DFT results

CaYRh$_2$Ga (space group Imm2, no. 44) by r²SCAN → L* (CIELAB colour) 74, CIE a* 3, CIELAB b* 1, CIE 1976 a,b chroma 3
ScVFe$_2$ (space group P4/mmm, no. 123) by r²SCAN → L* (CIELAB colour) 78, CIE a* 1, CIELAB b* 1, CIE 1976 a,b chroma 1
Ga7Al5 (space group C2/m) by r²SCAN → L* (CIELAB colour) 98, CIE a* 0.00, CIELAB b* 0.00, CIE 1976 a,b chroma 0.00
Sr2Ni3PtSb4 (space group P-4m2) by r²SCAN → L* (CIELAB colour) 70, CIE a* 4, CIELAB b* 7, CIE 1976 a,b chroma 8
CaAg$_2$Sn$_2$ (space group I4/mmm, no. 139) by r²SCAN → L* (CIELAB colour) 72, CIE a* -1, CIELAB b* -5, CIE 1976 a,b chroma 5
HfTiRh$_2$ (space group Cmcm, no. 63) by r²SCAN → L* (CIELAB colour) 75, CIE a* 1, CIELAB b* 6, CIE 1976 a,b chroma 6
BaAu2Ga (space group Pmmn) by r²SCAN → L* (CIELAB colour) 80, CIE a* -2, CIELAB b* 6, CIE 1976 a,b chroma 6
Sr$_2$Au$_4$GaSn$_3$ (space group P$\bar{4}$m2, no. 115) by r²SCAN → L* (CIELAB colour) 80, CIE a* 1, CIELAB b* 8, CIE 1976 a,b chroma 8
BaSbBr (space group P2$_1$/m, no. 11) by r2SCAN+rVV10 → L* (CIELAB colour) 71, CIE a* 1, CIELAB b* 13, CIE 1976 a,b chroma 13
ScZn$_4$Al (space group C2/m, no. 12) by r²SCAN → L* (CIELAB colour) 82, CIE a* -1, CIELAB b* 1, CIE 1976 a,b chroma 1
ScRhIn$_2$ (space group I4/mmm, no. 139) by r²SCAN → L* (CIELAB colour) 83, CIE a* 2, CIELAB b* 4, CIE 1976 a,b chroma 5
Sc$_3$Zn$_4$Ga$_4$ (space group Immm, no. 71) by r²SCAN → L* (CIELAB colour) 77, CIE a* 2, CIELAB b* 0.00, CIE 1976 a,b chroma 2
LaPd$_{10}$Cu$_2$ (space group Fmmm, no. 69) by r²SCAN → L* (CIELAB colour) 79, CIE a* 1, CIELAB b* 3, CIE 1976 a,b chroma 3
ZrNi$_2$Si$_2$ (space group I4/mmm, no. 139) by r²SCAN → L* (CIELAB colour) 72, CIE a* 3, CIELAB b* 2, CIE 1976 a,b chroma 4
Hf$_2$FeAg (space group P4/mmm, no. 123) by r²SCAN → L* (CIELAB colour) 74, CIE a* 2, CIELAB b* -1, CIE 1976 a,b chroma 2
Sc$_4$HfNi$_5$ (space group P4/mmm, no. 123) by r²SCAN → L* (CIELAB colour) 66, CIE a* 0.00, CIELAB b* -3, CIE 1976 a,b chroma 3